| compound | symmetry | theory | remark | ΔH_f [eV atom⁻¹] |
|---|---|---|---|---|
| ordered Hg₀.₄Zn₀.₆S | #44 | GAM | doubtful: it includes the strain energy of another functional's geometry | -0.35 |
| Hf₃TaS₂TeSe₅ | #6 | rVV10 | - | -1.15 |
| AgCuF₃ | #62 | WC | doubtful: it includes the strain energy of another functional's geometry | -1.31 |
| La8Te11S | C2 | PET-OMat-S+D3(BJ) (machine-learned potential) | - | -1.54 |